Simulation summary

With DFT-r2SCAN, we obtain for neutral Oᵢ in Ti₉ZnIn₂ [P4/mmm] (24-atom host supercell) a density of states within about 0.4 eV of the Fermi energy of 1.058 states/eV per atom.